First-principles data

* Cr single atom on pristine 1H-phase NbS2 monolayer, free-standing, at the highest point of the minimum-energy path through the sheet: rev-vdW-DF2 (remark: the spin state depends on the k-mesh) Hirshfeld moment on Cr 0.27 Bohr magnetons, spin moment of the whole cell (N↑ − N↓) 0.28 Bohr magnetons